Computed values

Pd₅HgP [P4/mmm], Zn_Hg, 1 of 4 replaced by DFT (r2SCAN) -> unit-cell edge length a 3.931 Å, cell parameter along the c axis 6.991 Å, mean dopant–neighbour distance over the 12 closest atoms 2.800 Å, per-atom volume change ΔV/V_0 -1.427 %
Ca2Pt4ZnSi3 [P-4m2], Ag substituting for Pt (site 2 of 3), 1 in 16 by hybrid DFT (HSE06) -> density of states within about 0.4 eV of the Fermi energy 0.401 states/eV per atom
Hg₂ZnSTe₂ [P3m1], (112̄0) face, 8.7 Å thick film by HSEsol -> calculated E_g^dir 1.635 eV
Sr₂NiGe₂ [C2/m], (010) face, 8.6 Å thick film by hybrid DFT (HSE06) -> calculated bandgap 0.00 eV
NbWS₂Se₂ [P3m1], As_Se (site 3 of 4), 1 of 16 replaced by hybrid DFT (HSE06) (remark: doubtful: it includes the strain energy of another functional's geometry) -> energy of substitution 1.62 eV
CuSiO₃ [Pmma] by TASK (remark: not the ground state) -> largest local magnetic moment (spin contribution) 0.688 μ_B
Pd₁₃Ag₃ [Amm2], V_Pd⁰ (site 4 of 7), Pd-rich environment, 32 atoms per supercell by AM05 (remark: doubtful: it includes the strain energy of another functional's geometry) -> formation enthalpy 1.69 eV
Sc₂Ir₅P₂ [P4/mmm], Irᵢ⁰, 36-atom supercell by hybrid DFT (HSE06) -> density of states within about 0.4 eV of the Fermi energy 0.240 states/eV per atom
Cu₂CdSiS₃Te [Cm], P_S (site 1 of 2), 1 of 12 replaced by MACE-MPA-0 (machine-learned potential) -> energy of substitution 0.82 eV
Li₄SnO₄ [Cmcm] by rigid-ion Morse (force field) -> volume per atom 10.5 Å³/atom
ordered Cd₀.₈Zn₀.₂S₀.₂Te₀.₈ [Imm2] by vdW-DF -> electron effective mass 0.08 m_e
Ca₂PtAu [P2₁/m] by MS0 (remark: doubtful: it includes the strain energy of another functional's geometry) -> formation energy per atom -0.83 eV atom⁻¹
La₂RhAl₄Ge₂ [C2/m] by AM05 -> density of states within about 0.4 eV of the Fermi energy 0.432 states/eV per atom
Yb₂Pd₂In [P4/mbm], Yb_In⁰, 40-atom supercell by DFT (r2SCAN) (remark: doubtful: the average over energy may be far from the value at the Fermi level itself, and can even change the other way) -> density of states within about 0.4 eV of the Fermi energy 5.384 states/eV per atom
MgPd₄Sn₂ [R3̄m], (0001) face, 21.7 Å thick film by DFT-PBEsol -> work function Φ 4.40 eV
Mo2SSeTe2 [C2/m], sheet, 1 layer by evGW0@r2SCAN -> calculated bandgap 2.27 eV
LaRh₂GaGe [I4mm], Ge_Rh⁰, 25-atom supercell by hybrid DFT (HSE06) -> density of states within about 0.4 eV of the Fermi energy 0.431 states/eV per atom
Hf2TaAu [P4/mmm], neutral Au-on-Ta antisite, 32-atom cell, from the pure elements by DFT-PBEsol (remark: doubtful: it relaxed to a cell whose proportions differ from the given one's by over 8%) -> formation enthalpy -0.69 eV
Hf₅NbIn₂ [I4/mmm] by hybrid DFT (HSE06) -> calculated bandgap 0.00 eV
CaGe₂O₅ [Pbam], B_Ge (5-fold site), 1 of 8 replaced by hybrid DFT (HSE06) (remark: doubtful) -> calculated largest E_g near the Fermi energy 2.009 eV
ordered Sn₀.₅Ge₀.₄₃₇₅Si₀.₀₆₂₅ [P1], P_Ge (site 6 of 7), 1 of 14 replaced by PET-OMat-S (machine-learned potential) -> energy of substitution 0.33 eV
HfPt₂S₃Se₃ [Cm], sheet, 1-layer slab by HSE06+D3 (remark: doubtful) -> EA 4.59 eV
L12 MnNi₃ [Pm3̄m] by DFT (r2SCAN) -> C44 142.2 GPa, largest local magnetic moment (spin contribution) 3.621 μ_B, ν_H 0.280, longitudinal sound velocity v_l (polycrystalline) 6.055 km/s, aggregate shear-wave velocity V_S 3.346 km/s, Θ_D (elastic) 496.3 K; vs measured: ordered moment 3.18 μB (powder, for Mn, ordered, W = 0.905, neutron diffraction)
InRhF6 [C2/m], sheet, 1 layer by r2SCAN-L (remark: doubtful: it includes the strain energy of another functional's geometry) -> formation energy per atom -2.10 eV atom⁻¹
Pt5Cu2Ga [Pbam], (100) surface, 8.1 Å film by r2SCAN+SOC -> work function Φ 4.99 eV
Ba₃Pt₇Ga₂ [C2/m], (100) face, 9.2 Å thick film by DFT (r2SCAN) -> surface formation energy 1.03 J m-2
ordered HgSe₀.₃₇₅S₀.₁₂₅Te₀.₅ [C2] by MACE-MPA-0 (machine-learned potential) -> bulk modulus B 37 GPa
Mg₅CuZn₄ [P4/mmm], Zn_Mg⁰ (site 3 of 3), 40-atom supercell, elemental reference states by DFT (r2SCAN) -> formation enthalpy -0.01 eV
MoPt2 [Cmmm] by DFT (r2SCAN) -> density of states within about 0.4 eV of the Fermi energy 0.789 states/eV per atom
HgAsP [R3m], (112̄0) face, 5.2 Å thick film by hybrid DFT (HSE06) -> calculated bandgap 1.13 eV
AuAg₂ [I4/mmm], Pt_Ag, 1 of 18 replaced by hybrid DFT (HSE06) (remark: doubtful) -> energy of substitution -0.19 eV
LuScHfO₅ [Cmc2₁], vanadium substituting for hafnium, 1 of 4 replaced by hybrid DFT (HSE06) -> calculated largest E_g near the Fermi energy 3.305 eV, calculated energy of the lowest unoccupied state relative to the highest occupied state 3.305 eV, net spin magnetization integrated over the cell 1 μ_B, largest local magnetic moment (spin contribution) 0.819 μ_B